first transition state for Ge-Si bond cleavage by F⁻ in the SiGe cluster model Ge(SiH3)(OH)2-SiH3 in water, 4 further explicit waters, etchant at 1 mol/L, associative path; at this point: Ge-F forms
functional: B3LYP-D4/C-PCM
interatomic distance r(Ge-Si) for the bond to the departing group: 2.385 Å
unsigned wavenumber of the imaginary mode: 122 cm⁻¹
germanium–fluorine separation along the forming bond: 2.541 Å
∠(forming bond, bond to LG): 75 °

gaseous Ge(SiH3)Cl3
functional: PBE0-D3(BJ)
d(Ge-Si), centre to ligand: 2.377 Å
d(Ge-Cl), centre to ligand: 2.142 Å
intrinsic atomic orbital charge on the central Ge: 0.78 e
net Bader charge on the Ge center: 1.11 e

first transition state in the aqueous cleavage of the Ge-Si bond of Ge(OSiH3)3-SiH3 (a cluster model of SiGe under its native oxide) by HF2⁻, 3 further explicit waters, etchant at 1 mol/L, associative path; at this point: Ge-F forms and 2 H transfers
functional: B3LYP-D4/C-PCM
interatomic distance r(Ge-Si) for the bond to the departing group: 2.378 Å
unsigned wavenumber of the imaginary mode: 151 cm⁻¹
germanium–fluorine separation along the forming bond: 2.656 Å
∠(forming bond, bond to LG): 68 °

intermediate minimum on the reaction profile for Ge–Si scission by HF2⁻ in the water-solvated SiGe model cluster Ge(SiH3)(OH)2-SiH3, 4 further explicit waters, etchant at 1 mol/L, direct path with no adduct; at this point: with the bond broken and a new group on the center
functional: B3LYP-D4/C-PCM
interatomic distance r(Ge-Si) for the bond to the departing group: 4.149 Å
new Ge–F bond length: 1.788 Å
angle subtended at the central atom by the added group and the leaving group: 126 °

the second transition state in the aqueous cleavage of the Ge-Si bond of GeH(OH)2-SiH3 (a cluster model of SiGe) by OH⁻, 3 further explicit waters, etchant at 1 mol/L, associative path; at this point: Ge-Si breaks
functional: B3LYP-D4/C-PCM
interatomic distance r(Ge-Si) for the bond to the departing group: 3.256 Å
unsigned wavenumber of the imaginary mode: 98 cm⁻¹

the first transition state in the aqueous cleavage of the Ge-Si bond of GeH3-SiH3 (a cluster model of SiGe) by water, 3 further explicit waters, in pure water, direct path with no adduct; at this point: Ge-O forms and Ge-Si breaks
functional: B3LYP-D4/C-PCM
interatomic distance r(Ge-Si) for the bond to the departing group: 3.428 Å
unsigned wavenumber of the imaginary mode: 217 cm⁻¹
germanium–oxygen separation along the forming bond: 1.959 Å
∠(forming bond, bond to LG): 169 °

intermediate in the aqueous oxidation of the Ge-Si bond of Ge(OSiH3)2(SiH3)-SiH3 (a cluster model of SiGe under its native oxide) by H2O2, 3 further explicit waters, etchant at 1 mol/L, multistep oxidation; at this point: with the bond broken and nothing in its place
functional: B3LYP-D4/C-PCM
interatomic distance r(Ge-Si) for the bond to the departing group: 5.553 Å

the second intermediate in the aqueous cleavage of the Ge-Si bond of Ge(SiH3)F2-SiH3 (a cluster model of SiGe) by F⁻, 3 further explicit waters, etchant at 1 mol/L, associative path; at this point: adduct
functional: B3LYP-D4/C-PCM
interatomic distance r(Ge-Si) for the bond to the departing group: 2.441 Å
new Ge–O bond length: 2.377 Å
angle subtended at the central atom by the added group and the leaving group: 87 °

the fourth transition state in the aqueous oxidation of the Ge-Si bond of Ge(OH)3-SiH3 (a cluster model of SiGe) by H2O2, 3 further explicit waters, etchant at 1 mol/L, multistep oxidation; at this point: Si-O breaks and H transfer
functional: B3LYP-D4/C-PCM
interatomic distance r(Ge-Si) for the bond to the departing group: 4.958 Å
unsigned wavenumber of the imaginary mode: 569 cm⁻¹

first intermediate in the aqueous cleavage of the Ge-Si bond of Ge(OH)2F-SiH3 (a cluster model of SiGe) by F⁻, 3 further explicit waters, etchant at 1 mol/L, associative path; at this point: adduct
functional: B3LYP-D4/C-PCM
interatomic distance r(Ge-Si) for the bond to the departing group: 2.389 Å

intermediate minimum on the reaction profile for Ge–Si scission by OH⁻ in the water-solvated SiGe model cluster Ge(SiH3)3-SiH3, 3 further explicit waters, etchant at 1 mol/L, direct path with no adduct; at this point: with the bond broken and a new group on the center
functional: B3LYP-D4/C-PCM
interatomic distance r(Ge-Si) for the bond to the departing group: 4.022 Å
new Ge–O bond length: 1.856 Å
angle subtended at the central atom by the added group and the leaving group: 53 °

first intermediate in the aqueous oxidation of the Ge-Si bond of Ge(SiH3)(OH)2-SiH3 (a cluster model of SiGe) by H2O2, 2 further explicit waters, etchant at 1 mol/L, multistep oxidation; at this point: with the bond whole
functional: B3LYP-D4/C-PCM
interatomic distance r(Ge-Si) for the bond to the departing group: 2.424 Å

the fourth transition state in the aqueous cleavage of the Ge-Si bond of GeHF2-SiH3 (a cluster model of SiGe) by F⁻, 3 further explicit waters, etchant at 1 mol/L, associative path; at this point: 2 H transfers
functional: B3LYP-D4/C-PCM
interatomic distance r(Ge-Si) for the bond to the departing group: 6.039 Å
unsigned wavenumber of the imaginary mode: 615 cm⁻¹

intermediate in the aqueous oxidation of the Ge-Si bond of GeF3-SiH3 (a cluster model of SiGe) by peracetic acid, 3 further explicit waters, etchant at 1 mol/L, multistep oxidation; at this point: with the bond broken and nothing in its place
functional: B3LYP-D4/C-PCM
interatomic distance r(Ge-Si) for the bond to the departing group: 6.653 Å

the third transition state in the aqueous cleavage of the Ge-Si bond of GeHF2-SiH3 (a cluster model of SiGe) by OH⁻, 3 further explicit waters, etchant at 1 mol/L, associative path; at this point: H transfer
functional: B3LYP-D4/C-PCM
interatomic distance r(Ge-Si) for the bond to the departing group: 4.215 Å
unsigned wavenumber of the imaginary mode: 683 cm⁻¹

the third intermediate in the aqueous oxidation of the Ge-Si bond of GeH2(SiH3)-SiH3 (a cluster model of SiGe) by H2O2 with F⁻, 3 further explicit waters, etchant at 1 mol/L, its parts already together, multistep oxidation; at this point: with the bond broken and nothing in its place
functional: B3LYP-D4/C-PCM
interatomic distance r(Ge-Si) for the bond to the departing group: 4.454 Å

the first transition state in the aqueous oxidation of the Ge-Si bond of Ge(OSiH3)3-SiH3 (a cluster model of SiGe under its native oxide) by H2O2, 3 further explicit waters, etchant at 1 mol/L, multistep oxidation; at this point: Si-O forms and H transfer
functional: B3LYP-D4/C-PCM
interatomic distance r(Ge-Si) for the bond to the departing group: 2.414 Å
unsigned wavenumber of the imaginary mode: 325 cm⁻¹

intermediate that forms as HF cleaves the Ge–Si bond of an aqueous GeH(SiH3)F-SiH3 cluster representing SiGe, 3 further explicit waters, etchant at 1 mol/L, associative path; at this point: adduct
functional: B3LYP-D4/C-PCM
interatomic distance r(Ge-Si) for the bond to the departing group: 2.391 Å

intermediate minimum on the reaction profile for Ge–Si scission by OH⁻ in the water-solvated SiGe model cluster GeF3-SiH3, 3 further explicit waters, etchant at 1 mol/L, associative path; at this point: adduct
functional: B3LYP-D4/C-PCM
interatomic distance r(Ge-Si) for the bond to the departing group: 2.390 Å
new Ge–O bond length: 1.813 Å
angle subtended at the central atom by the added group and the leaving group: 128 °

the first intermediate in the aqueous cleavage of the Ge-Si bond of Ge(OH)3-SiH3 (a cluster model of SiGe) by OH⁻, 3 further explicit waters, etchant at 1 mol/L, associative path; at this point: adduct
functional: B3LYP-D4/C-PCM
interatomic distance r(Ge-Si) for the bond to the departing group: 2.407 Å

the second intermediate in the aqueous cleavage of the Ge-Si bond of GeHF2-SiH3 (a cluster model of SiGe) by OH⁻, 3 further explicit waters, etchant at 1 mol/L, associative path; at this point: with the bond broken and a new group on the center
functional: B3LYP-D4/C-PCM
interatomic distance r(Ge-Si) for the bond to the departing group: 4.311 Å
new Ge–O bond length: 1.750 Å
angle subtended at the central atom by the added group and the leaving group: 41 °

second saddle point on the path by which water cleaves the Ge–Si bond of the SiGe model compound GeH(SiH3)F-SiH3 in aqueous solution, 3 further explicit waters, in pure water, associative path; at this point: Ge-Si breaks and H transfer
functional: B3LYP-D4/C-PCM
interatomic distance r(Ge-Si) for the bond to the departing group: 3.512 Å
unsigned wavenumber of the imaginary mode: 551 cm⁻¹